First-principles data

Compound	Space group	Method	Result
Ca2CuGa7	P4mm	r²SCAN	imaginary part of the dielectric constant due to interband transitions at 0.5 eV 29; imaginary part of the dielectric constant due to interband transitions at 0.75 eV 31; imaginary part of the dielectric constant due to interband transitions at 1 eV 20; imaginary part of the dielectric constant due to interband transitions at 1.25 eV 16; imaginary part of the dielectric constant due to interband transitions at 1.5 eV 24; imaginary part of the dielectric constant due to interband transitions at 2 eV 32
LaZrPd4Al2	P-6m2	r²SCAN	imaginary part of the dielectric constant due to interband transitions at 3 eV 13; imaginary part of the dielectric constant due to interband transitions at 5 eV 9.3
CaYPd2P2	P-3m1	r²SCAN	imaginary part of the dielectric constant due to interband transitions at 0.5 eV 15; imaginary part of the dielectric constant due to interband transitions at 0.75 eV 15; imaginary part of the dielectric constant due to interband transitions at 1 eV 7.0; imaginary part of the dielectric constant due to interband transitions at 1.25 eV 9.1; imaginary part of the dielectric constant due to interband transitions at 1.5 eV 14; imaginary part of the dielectric constant due to interband transitions at 2 eV 15
Ca2GaBr	P21/m	r²SCAN+rVV10	imaginary part of the dielectric constant due to interband transitions at 3 eV 7.6; imaginary part of the dielectric constant due to interband transitions at 5 eV 3.8
Ga2GePo	I-42d	r²SCAN+rVV10	imaginary part of the dielectric constant due to interband transitions at 0.5 eV 2.4; imaginary part of the dielectric constant due to interband transitions at 0.75 eV 2.6; imaginary part of the dielectric constant due to interband transitions at 1 eV 3.0; imaginary part of the dielectric constant due to interband transitions at 1.25 eV 3.9; imaginary part of the dielectric constant due to interband transitions at 1.5 eV 11; imaginary part of the dielectric constant due to interband transitions at 2 eV 16
TiNi12Sn3	P4/mmm	r²SCAN	imaginary part of the dielectric constant due to interband transitions at 0.5 eV 43; imaginary part of the dielectric constant due to interband transitions at 0.75 eV 70; imaginary part of the dielectric constant due to interband transitions at 1 eV 72; imaginary part of the dielectric constant due to interband transitions at 1.25 eV 65; imaginary part of the dielectric constant due to interband transitions at 1.5 eV 47; imaginary part of the dielectric constant due to interband transitions at 2 eV 23
YCuAg	P21/c	r²SCAN	imaginary part of the dielectric constant due to interband transitions at 0.5 eV 82; imaginary part of the dielectric constant due to interband transitions at 0.75 eV 59; imaginary part of the dielectric constant due to interband transitions at 1 eV 43; imaginary part of the dielectric constant due to interband transitions at 1.25 eV 32; imaginary part of the dielectric constant due to interband transitions at 1.5 eV 23; imaginary part of the dielectric constant due to interband transitions at 2 eV 13
Sc4ZnSnO	Cmcm	r²SCAN	imaginary part of the dielectric constant due to interband transitions at 3 eV 9.6; imaginary part of the dielectric constant due to interband transitions at 5 eV 6.7
BaYbAsBr	R3m	r²SCAN+rVV10	imaginary part of the dielectric constant due to interband transitions at 3 eV 3.8; imaginary part of the dielectric constant due to interband transitions at 5 eV 5.6
SrLa2B18	P4/mmm	r²SCAN	imaginary part of the dielectric constant due to interband transitions at 0.5 eV 4.3; imaginary part of the dielectric constant due to interband transitions at 0.75 eV 17; imaginary part of the dielectric constant due to interband transitions at 1 eV 4.3; imaginary part of the dielectric constant due to interband transitions at 1.25 eV 1.9; imaginary part of the dielectric constant due to interband transitions at 1.5 eV 0.95; imaginary part of the dielectric constant due to interband transitions at 2 eV 0.99
Hf2CoRh	P4/mmm	r²SCAN	imaginary part of the dielectric constant due to interband transitions at 0.5 eV 40; imaginary part of the dielectric constant due to interband transitions at 0.75 eV 31; imaginary part of the dielectric constant due to interband transitions at 1 eV 21; imaginary part of the dielectric constant due to interband transitions at 1.25 eV 17; imaginary part of the dielectric constant due to interband transitions at 1.5 eV 14; imaginary part of the dielectric constant due to interband transitions at 2 eV 15
LaMg5P4	P-3m1	r²SCAN	imaginary part of the dielectric constant due to interband transitions at 0.5 eV 0.11; imaginary part of the dielectric constant due to interband transitions at 0.75 eV 0.46; imaginary part of the dielectric constant due to interband transitions at 1 eV 0.83; imaginary part of the dielectric constant due to interband transitions at 1.25 eV 2.7; imaginary part of the dielectric constant due to interband transitions at 1.5 eV 5.0; imaginary part of the dielectric constant due to interband transitions at 2 eV 1.4
CaYPdCu	Amm2	r²SCAN	imaginary part of the dielectric constant due to interband transitions at 3 eV 7.4; imaginary part of the dielectric constant due to interband transitions at 5 eV 4.7
VMo2O6	P42/mnm	r²SCAN+U	imaginary part of the dielectric constant due to interband transitions at 3 eV 2.0; imaginary part of the dielectric constant due to interband transitions at 5 eV 4.7
Ti4Rh3Zn	P4/mmm	r²SCAN	imaginary part of the dielectric constant due to interband transitions at 0.5 eV 57; imaginary part of the dielectric constant due to interband transitions at 0.75 eV 49; imaginary part of the dielectric constant due to interband transitions at 1 eV 36; imaginary part of the dielectric constant due to interband transitions at 1.25 eV 33; imaginary part of the dielectric constant due to interband transitions at 1.5 eV 29; imaginary part of the dielectric constant due to interband transitions at 2 eV 19
Sr3Pd2Sb3	Cmcm	r²SCAN+rVV10	imaginary part of the dielectric constant due to interband transitions at 0.5 eV 13; imaginary part of the dielectric constant due to interband transitions at 0.75 eV 12; imaginary part of the dielectric constant due to interband transitions at 1 eV 9.1; imaginary part of the dielectric constant due to interband transitions at 1.25 eV 7.7; imaginary part of the dielectric constant due to interband transitions at 1.5 eV 12; imaginary part of the dielectric constant due to interband transitions at 2 eV 13
Y3Mg4Pt4	Immm	r²SCAN	imaginary part of the dielectric constant due to interband transitions at 0.5 eV 80; imaginary part of the dielectric constant due to interband transitions at 0.75 eV 58; imaginary part of the dielectric constant due to interband transitions at 1 eV 46; imaginary part of the dielectric constant due to interband transitions at 1.25 eV 32; imaginary part of the dielectric constant due to interband transitions at 1.5 eV 24; imaginary part of the dielectric constant due to interband transitions at 2 eV 16
BaPd6Sn4	P-6m2	r²SCAN	imaginary part of the dielectric constant due to interband transitions at 0.5 eV 83; imaginary part of the dielectric constant due to interband transitions at 0.75 eV 57; imaginary part of the dielectric constant due to interband transitions at 1 eV 43; imaginary part of the dielectric constant due to interband transitions at 1.25 eV 25; imaginary part of the dielectric constant due to interband transitions at 1.5 eV 14; imaginary part of the dielectric constant due to interband transitions at 2 eV 12
Sr3YFe2O9	P-3m1	r²SCAN+U	imaginary part of the dielectric constant due to interband transitions at 0.5 eV 14; imaginary part of the dielectric constant due to interband transitions at 0.75 eV 4.2; imaginary part of the dielectric constant due to interband transitions at 1 eV 4.6; imaginary part of the dielectric constant due to interband transitions at 1.25 eV 3.9; imaginary part of the dielectric constant due to interband transitions at 1.5 eV 3.4; imaginary part of the dielectric constant due to interband transitions at 2 eV 2.8
Ba2AuGa5	Cmcm	r²SCAN	imaginary part of the dielectric constant due to interband transitions at 0.5 eV 25; imaginary part of the dielectric constant due to interband transitions at 0.75 eV 28; imaginary part of the dielectric constant due to interband transitions at 1 eV 24; imaginary part of the dielectric constant due to interband transitions at 1.25 eV 19; imaginary part of the dielectric constant due to interband transitions at 1.5 eV 23; imaginary part of the dielectric constant due to interband transitions at 2 eV 23
Ba2Ag2Al	C2/c	r²SCAN	imaginary part of the dielectric constant due to interband transitions at 0.5 eV 59; imaginary part of the dielectric constant due to interband transitions at 0.75 eV 46; imaginary part of the dielectric constant due to interband transitions at 1 eV 34; imaginary part of the dielectric constant due to interband transitions at 1.25 eV 28; imaginary part of the dielectric constant due to interband transitions at 1.5 eV 24; imaginary part of the dielectric constant due to interband transitions at 2 eV 15
Zr2Pd9Bi	P4/mmm	r²SCAN	imaginary part of the dielectric constant due to interband transitions at 0.5 eV 31; imaginary part of the dielectric constant due to interband transitions at 0.75 eV 38; imaginary part of the dielectric constant due to interband transitions at 1 eV 27; imaginary part of the dielectric constant due to interband transitions at 1.25 eV 35; imaginary part of the dielectric constant due to interband transitions at 1.5 eV 34; imaginary part of the dielectric constant due to interband transitions at 2 eV 29
LaInSn6	P4/mmm	r²SCAN	imaginary part of the dielectric constant due to interband transitions at 3 eV 15; imaginary part of the dielectric constant due to interband transitions at 5 eV 3.6
Zr2Rh2In3	C2/m	r²SCAN	imaginary part of the dielectric constant due to interband transitions at 3 eV 15; imaginary part of the dielectric constant due to interband transitions at 5 eV 11